{"compound": "gas-phase dissociative electron attachment e⁻ + InMe2(NHtBu) → InMe(NHtBu)⁻ + CH3", "method": "PBE0-D3(BJ)//ωB97X-D3(BJ)", "remark": "not checked against measurements", "thermochemical threshold energy at 0 K [eV]": 1.13}